Calculated properties

perovskite-structured KNbO<sub>3</sub>, (110) thin film, 0% in-plane biaxial strain, R3m, pseudocubic setting with a ≤ b, single domain, clamped cell, 0 K by PBEsol (remark: the same calculation in r2SCAN+rVV10 missed its lab check; the cell is polar, so this may be a frozen ferroelectric's response; one mode may be slightly unstable; r2SCAN+rVV10 missed a lab check of how strain shifts anatase's soft mode) -> induced polarization along the film normal at E = 1 MV/cm (softer bias polarity) 3.51 μC/cm², energy stored per unit volume at a through-thickness field of 1 MV/cm of the softer polarity 1.80 J/cm³
bare (111) face of Cu<sub>2</sub>O, C atom (in C13H17HfO; bonded to H, 2 C and Hf; one of 8 alike) of reacted Hf(MeCp)2Me(OMe) (split into C13H17HfO (on O) and CH3 (on Cu)), adsorption density 0.81 nm⁻² by r2SCAN ΔSCF on r2SCAN+rVV10 geometries (remark: its lab check passed, but had no case like this; another termination may be more stable; the surface is metastable, as it has a lower form; includes a rearrangement of the slab; other products may be lower) -> C 1s binding energy (referenced to the vacuum level of the adsorbate-free surface, calibrated to one measured line) 289.81 eV
rutile GeO<sub>2</sub>, Si-As pair (Si<sub>Ge</sub>–As<sub>Ge</sub>), charge 0, spin 1/2, about C2v symmetry, nucleus: Ge with 6 O at 1.86 to 1.91 Å, 3.48 Å from the atom with the most spin, mean of 2 alike by r2SCAN on HSE06 geometries (remark: this charge is never the stable one) -> nuclear quadrupole coupling constant C<sub>Q</sub> of ⁷³Ge 16.9 MHz, integrated spin magnetization in the atom's Voronoi volume 0.006 electrons
F_O in a-InGaZnO<sub>4</sub> by HSE06 (relaxed in HSE06) (remark: a learned potential made the glass; not checked against measurements; some of the neutral vacancies are shallow in r2SCAN, and may ionise in a larger cell) -> standard deviation over sites of the Fermi level, counted upwards from the conduction band minimum, at which the ion takes two electrons and parts into a neutral O vacancy and a distant ion (charge +1) 0.23 eV
ligand-exchange intermediate for Hf(CH3O)4(g) + AlCl3(g) → Hf(CH3O)3Cl(g) + Al(CH3O)Cl2(g), singlet state, after bond formation but before bond cleavage by PBE0-D3(BJ)//ωB97X-D3(BJ) (remark: not checked against measurements) -> relative enthalpy ΔH at 298 K (isolated reactants taken as zero) -192.8 kJ/mol
rhombohedral perovskite LaAlO<sub>3</sub>, C at an interstitial site (C<sub>i</sub>) by r2SCAN with HSE06 band edges (remark: r2SCAN misplaces the host's 4f levels; a lower state may be missing; the host's gap may be too narrow) -> acceptor ionization energy (0/-) 3.66 eV, trap depth E<sub>c</sub> − E<sub>t</sub> (0/-) 1.66 eV, trap level E<sub>t</sub> − E<sub>v</sub> (-/2-) 4.08 eV, trap depth E<sub>c</sub> − E<sub>t</sub> (-/2-) 1.24 eV
clean (110)-oriented GaP surface, neutral Cd atom on Ga's site, 1.25 nm² surface cell by rev-vdW-DF2//r2SCAN+rVV10 (remark: r2SCAN+rVV10 missed its lab check) -> total-energy difference E<sub>surface</sub> layer − E<sub>6th</sub> layer -0.43 eV, ΔE<sub>seg</sub> from layer 6 to layer 2, negative when the atom prefers layer 2 -0.25 eV, subsurface segregation energy from layer 6 to layer 3, negative if favored -0.07 eV, layer-6-to-layer-4 segregation energy, negative values favour segregation -0.01 eV
wurtzite BeO with Mg on 16.7% of the cation sites, stress-free, one quasi-random Be40Mg8O48 cell, uniform polarization reversal through the layered hexagonal structure by PBEsol (remark: not checked against measurements) -> switching barrier E<sub>b</sub> 248.5 meV per formula unit, ΔE between final and initial polarization states, E<sub>final</sub> − E<sub>initial</sub>, with dopants kept on their original sites 0.1 meV per formula unit